First-principles data

[r2SCAN+rVV10] tetragonal P42/nmc phase of HfO₂ with Al (12.5% of cation sites) and Si (6.25% of cation sites), charge-balanced by vacancies on 3.12% of the O sublattice, no applied stress, one SQS realization with cell contents Hf₂₆Al₄Si₂O₆₂ (remark: this method missed its lab check; the tetragonal cell is distorted, and is tetragonal only on average): energy relative to the polar o-phase (Pca2_1) = -88.6 meV per formula unit
[PBEsol] monoclinic (P21/c) HfO₂ with S on 6.25% of the anion sites, no external stress, supercell composition Hf₃₂O₆₀S₄ (remark: not checked against measurements): energy relative to the polar o-phase (Pca2_1) = -75.0 meV per formula unit
[PBEsol] tetragonal polymorph of ZrO₂ (P42/nmc) with 6.25% of its cation sites taken by Sc and 6.25% by V, no applied stress, one SQS realization with cell contents Zr₂₈Sc₂V₂O₆₄ (remark: the same calculation in r2SCAN+rVV10 missed its lab check): energy relative to the polar o-phase (Pca2_1) = -16.1 meV per formula unit
[LDA] Ba-substituted m-phase Hf₀.₇₅Zr₀.₂₅O₂ (P21/c) with a Ba cation fraction of 3.12% and a compensating O-vacancy fraction of 1.56%, no applied stress, one SQS realization with cell contents Hf₂₃Zr₈BaO₆₃ (remark: not checked against measurements): energy relative to the polar o-phase (Pca2_1) = -30.0 meV per formula unit